Computed values

Within rev-vdW-DF2, Rh(C2H4)2(acac) adsorbed on Rh(111) precovered with 23.5 B per nm² (1.57 nm² cell, acac: acetylacetonate) (remark: an adsorbed state may be short-lived; the layer has a lower arrangement that the search missed; the search may have missed a lower arrangement of the layer) is found to have a d_min(Rh–B), adsorbate Rh to surface B of 2.24 angstrom, a d_min(C–B), adsorbate C to surface B of 1.68 angstrom, a r_max(Rh–C), adsorbate-internal bonds of 2.16 angstrom, a r_max(C–C), adsorbate-internal bonds of 1.50 angstrom, a r_max(Rh–O), adsorbate-internal bonds of 2.31 angstrom and a r_max(C–O), adsorbate-internal bonds of 1.25 angstrom.